DFT results

Crystal & Case & Method & Remark & Isotropic ⁶⁹Ga hyperfine coupling [MHz] & Principal ⁶⁹Ga hyperfine value (smallest in size) [MHz] & Principal ⁶⁹Ga hyperfine value (middle in size) [MHz] & Principal ⁶⁹Ga hyperfine value (largest in size) [MHz] \\
\hline
amorphous gallium-zinc oxide (5:1 Ga:Zn) & Ga atom (neighbours O at 1.82, 1.84 and 1.90 Å; H at 1.80 Å; nearest metal Ga at 2.70 Å; 1.58 Å from the defect) at an O vacancy holding one H (charge 0; as H on metal; the missing O was bonded to 3 Ga and 1 Zn; nearest metals Ga at 1.6 Å, Ga at 1.9 Å, Ga at 2.0 Å, Zn at 2.6 Å and Ga at 3.5 Å) & HSE06 on r²SCAN geometries & not checked against measurements; a learned potential made the glass; this method's Ga and In couplings were 30 to 70% too small in two measured radicals; the isotropic part lacks core polarization; this form is never the stable one in HSE06 & 438 & 402 & 403 & 510 \\